Computed values

compound & symmetry & system & theory & remark & result \\
\hline
α-MoO3 & Pnma & - & r2SCAN+rVV10 & - & electron self-trapping energy 0.24 eV; self-trapped electron level depth 0.73 eV \\
monoclinic Cu1 H4 Mg1 O4 & P2₁/c, #14 & (103) slab & r2SCAN+U+rVV10 & perhaps lowered by a distortion & surface energy per unit area 0.47 J/m^2 \\
monoclinic La4 N4 O1 Y1 & C2/m, #12 & - & DFT (PBEsol) & - & calculated energy band gap 0.00 eV \\
tetragonal In8 Mo1 Sb16 Sn3 Zn4 & P-4m2, #115 & - & HSE06 hybrid DFT & - & calculated energy band gap 0.75 eV \\
GaTaF6 & P42/mcm & - & r2SCAN+rVV10 & - & density 4.74 g/cm³; energy above the lowest-energy combination of other phases 47 meV/atom; cohesive energy (E_coh) 5.15 eV per atom \\
cubic Cd15 Sn1 Te16 & I-43m, #217 & - & r2SCAN meta-GGA & - & volume 35.9 Å³/atom \\
NdPa4O10 & R-3m & (01-15) surface & r2SCAN meta-GGA & - & work function 2.88 eV \\
monoclinic Cd5 In1 Li1 S7 & Pm, #6 & (001) slab, against: water & HSE06, as a correction to r2SCAN+rVV10 & from the mean of two unlike faces & ionization energy (HSE06) 7.24 eV; HSE06 electron affinity 5.04 eV \\
KSrCaNF2 & P21/m & (001) surface & r2SCAN meta-GGA & - & surface energy per unit area 0.53 J/m^2 \\
rhombohedral Mg1 Sc2 Te4 & R-3m, #166 & element: Te & r2SCAN+rVV10 & - & surface tellurium vacancy formation energy 3.55 eV \\
InAl3Sb4 & Pmn21 & interstitial H & the study of a defect (r2SCAN, against HSE06's band edges) & - & defect formation energy (DFE) with EF at the center of the band gap, under defect-favoring growth conditions 1.69 eV \\
Tl2Hf5TaSb3S18 & P321 & - & r2SCAN meta-GGA & - & magnetic moment 0.00 μB/atom \\
monoclinic Au1 Bi3 Pd1 & P2₁/m, #11 & - & r2SCAN meta-GGA & - & bulk modulus 62 GPa \\
rock-salt CaO & Fm-3m & - & G₀W₀@r2SCAN, before the exciton & - & calculated fundamental gap from G0W0 without electron–hole interaction 6.45 eV \\
Bi2Pt2RhTe4 & P-3m1 & - & r2SCAN+rVV10 & - & magnetic moment 0.00 μB/atom \\
triclinic Ba3 Bi3 O8 & P-1, #2 & - & r2SCAN+U & - & bulk modulus 74 GPa \\
monoclinic Cs2 Hf2 Te5 & C2/m, #12 & - & HSE06 hybrid DFT & - & calculated smallest valence-to-conduction band separation at the same k-point 0.68 eV; calculated band gap with SOC 0.40 eV \\
NiCu16ZnGe6 & Pm & (001) surface & r2SCAN meta-GGA & on the NiCu2Ge3 side of (001), next to Ni & r2SCAN H₂* dissociation barrier 0.32 eV; r2SCAN transition-state energy for H₂ dissociation -0.09 eV \\
triclinic Fe1 Ge2 Pr1 & P-1, #2 & - & r2SCAN meta-GGA & - & volume 19.7 Å³/atom \\
Ni2GaSi2 & I4/mmm & (116) surface, no spin & r2SCAN meta-GGA & - & surface energy per unit area 0.64 J/m^2 \\
trigonal K1 Mo3 N4 & P-3m1, #164 & - & r2SCAN meta-GGA & - & density 7.13 g/cm³; cohesive energy (E_coh) 5.12 eV per atom; electronic density of states at the Fermi level N(EF) 0.17 per eV per atom \\
monoclinic Ba15 Fe8 K1 S32 & Cm, #8 & - & HSE06 hybrid DFT & - & calculated energy band gap 0.00 eV \\
KMg2BiTe & Pnma & - & r2SCAN+rVV10 & - & magnetic moment 0.00 μB/atom \\
monoclinic O8 Pb2 Ti1 Zr1 & P2/c, #13 & (010) slab & band alignment in G0W0 (on r2SCAN's bands) & about 0.3 eV more on a face of like energy & quasiparticle ionisation energy (IE) from G_0W_0 8.09 eV; EA (G0W0, most stable surface) 4.85 eV \\